[SevenNet-0 (machine-learned potential)] MoNi2Cu (P4/mmm) (remark: doubtful: it relaxed to a cell whose proportions differ from the given one's by over 8%): arithmetic mean of the Voigt and Reuss shear moduli = 73.01 GPa, Young's modulus (Voigt–Reuss–Hill average) = 200.0 GPa, stiffness matrix element C11 = 359.0 GPa, stiffness matrix element C12 = 196.2 GPa, stiffness matrix element C13 = 236.4 GPa, stiffness matrix element C33 = 265.8 GPa
[r2SCAN+SOC] TiAl2 (C2/m), Cd substituting for Ti, 1 in 18: density of electronic states g(E) within roughly 0.4 eV on either side of the Fermi level = 0.443 states/eV per atom
[PBEsol] monoclinic Cd2Hg2ZnS5 (Cm, no. 8): average electron effective mass = 0.06 m_0
[r²SCAN] orthorhombic Li3PS4 (Pmn2_1, no. 31), chlorine dopant on a sulfur site (Cl_S) (site 1 of 3), 1 in 16: M_tot per cell = 1 Bohr magnetons, maximum local spin moment = 0.278 Bohr magnetons
[PET-OMat-S (machine-learned potential)] SrPd4In (F-43m), Cu substituting for Pd, 1 in 16: substitution energy = 0.26 eV
[PBEsol] trigonal Ti2SiMoC4 (P3m1, no. 156), germanium dopant on a carbon site (Ge_C) (next to 1 Si and 3 Ti), 1 in 16: substitution energy = 2.42 eV
[PBEsol] Zr2Ni4ZnAl (P-3m1), (11-20) surface, 10.1 Å film: E_surf = 2.11 J/m²
[HSE06] (100) tetragonal BeZn3Se4 surface (I-42m, no. 121), 13.8 Å film: valence band maximum below the vacuum level = 6.60 eV
[r2SCAN+SOC] hexagonal In2Se (P6_3/mmc, no. 194) (remark: doubtful): density of electronic states g(E) within roughly 0.4 eV on either side of the Fermi level = 0.256 states/eV per atom
[HSE06+D3(BJ)] hexagonal TiSe2 (P6_3/mmc, no. 194), freestanding sheet, 3 layers: density of electronic states g(E) within roughly 0.2 eV on either side of the Fermi level = 0.149 states/eV per atom
[SevenNet-l3i5 (machine-learned potential)] SnGe7 (R3), neutral Ge vacancy (site 3 of 3), 32-atom cell, Ge-rich: ΔEf = 0.68 eV
[r²SCAN] 2H-ScCuO2 (P6_3/mmc, no. 194), vanadium dopant on a copper site, 25% V (remark: doubtful: the moment doesn't fit the electron count, so bands are partly filled on this k-mesh): M_tot per cell = 2.48 Bohr magnetons, maximum local spin moment = 1.723 Bohr magnetons